Q: What does DFT (r2SCAN) give for RuAlSr$_4$O$_8$ [Cmmm, no. 65] (at a temperature of 300 K)?
A: The phonon frequency below which 50% of the heat is carried for a grain size of 100 nm is 94 cm-1 and the phonon frequency below which 90% of the heat is carried for a grain size of 100 nm is 364 cm-1.

Task: estimate the DFT (r2SCAN) result for MoSI [F-43m] (at 600 K).
Answer: phonon frequency below which 50% of the heat is carried for a grain size of 100 nm 51 cm-1 and phonon frequency below which 90% of the heat is carried for a grain size of 100 nm 89 cm-1

Q: What does r2SCAN+rVV10 give for Y3In3HfSe8 [R-3m] (at 300 K)?
A: The phonon frequency below which 50% of the heat is carried for a grain size of 100 nm is 48 cm-1 and the phonon frequency below which 90% of the heat is carried for a grain size of 100 nm is 173 cm-1.

Q: What does r2SCAN+rVV10 give for MnZrSe3 [P21/m] (at 300 K)?
A: The phonon frequency below which 50% of the heat is carried for a grain size of 100 nm is 51 cm-1 and the phonon frequency below which 90% of the heat is carried for a grain size of 100 nm is 147 cm-1.

Task: estimate the DFT (r2SCAN) result for yttrium oxyorthogermanate (Y$_2$GeO$_5$) [C2/c, no. 15] (at a temperature of 300 K).
Answer: phonon frequency below which 50% of the heat is carried for a grain size of 100 nm 67 cm-1 and phonon frequency below which 90% of the heat is carried for a grain size of 100 nm 229 cm-1

Q: What does DFT (r2SCAN) give for CrBeLa$_3$S$_7$ [P6$_3$, no. 173] (at a temperature of 600 K)?
A: The phonon frequency below which 50% of the heat is carried for a grain size of 100 nm is 46 cm-1 and the phonon frequency below which 90% of the heat is carried for a grain size of 100 nm is 169 cm-1.

Task: estimate the r2SCAN+rVV10 result for BaGeSe2 [Pmc21] (at 600 K).
Answer: phonon frequency below which 50% of the heat is carried for a grain size of 100 nm 45 cm-1 and phonon frequency below which 90% of the heat is carried for a grain size of 100 nm 104 cm-1

Task: estimate the DFT (r2SCAN) result for Al2(SeO3)3 [P63/m] (at 300 K).
Answer: phonon frequency below which 50% of the heat is carried for a grain size of 100 nm 67 cm-1 and phonon frequency below which 90% of the heat is carried for a grain size of 100 nm 154 cm-1

Task: estimate the DFT (r2SCAN) result for platinum diphosphide (PtP$_2$) [Pnnm, no. 58] (at a temperature of 300 K).
Answer: phonon frequency below which 50% of the heat is carried for a grain size of 100 nm 119 cm-1 and phonon frequency below which 90% of the heat is carried for a grain size of 100 nm 285 cm-1

Q: What does DFT (r2SCAN) give for SrCrO4 [I41/a] (at 300 K)?
A: The phonon frequency below which 50% of the heat is carried for a grain size of 100 nm is 77 cm-1 and the phonon frequency below which 90% of the heat is carried for a grain size of 100 nm is 203 cm-1.

Task: estimate the r2SCAN+rVV10 result for NdKTe$_2$ [R$\bar{3}$m, no. 166] (at a temperature of 300 K).
Answer: phonon frequency below which 50% of the heat is carried for a grain size of 100 nm 54 cm-1 and phonon frequency below which 90% of the heat is carried for a grain size of 100 nm 108 cm-1

Task: estimate the r2SCAN+rVV10 result for Al$_2$Se$_2$S [Imm2, no. 44] (at a temperature of 600 K).
Answer: phonon frequency below which 50% of the heat is carried for a grain size of 100 nm 67 cm-1 and phonon frequency below which 90% of the heat is carried for a grain size of 100 nm 134 cm-1